LDA run on AgAlSiS4 [I-4] finished: computed E_g = 2.58 eV
AFQMC run on rock-salt sodium fluoride [Fm-3m] finished: bulk modulus K = 60 GPa; vs experiment: bulk modulus 48.5 GPa (single crystal, 300 K, from measured single-crystal elastic constants)
PBEsol run on CsCl2 [C2/m], at the lattice parameters of CsBr2 finished: computed E_g = 2.74 eV
vdW-DF3-opt2 run on NaLa2TlTe4 [P2/m] finished: softest optical mode frequency at q = 0 (negative if unstable) = 35.68 1/cm
PBEsol run on CsKAgSb [Ama2] finished: computed E_g = 1.27 eV
r2SCANh run on SiGe [Fmmm], -1.5% biaxial strain in the (001) plane, other dimensions held finished: computed E_g = 0.47 eV; vs experiment: Si0.5Ge0.5 (alloy, amorphous): optical gap 1.45 eV (film, hydrogenated a-Si,Ge:H, about 50 at.% Ge, glow discharge, Tauc plot)
PBEsol run on MoZnInF6 [P312] finished: softest optical mode frequency at q = 0 (negative if unstable) = 57.83 1/cm
HSE06 run on WCu5 [R32], on the lattice of WPt5 (remark: doubtful: the cells may be in different spin or electronic states, so their differences needn't come from the stated change) finished: density of states within about 0.2 eV of the Fermi energy = 0.365 states/eV per atom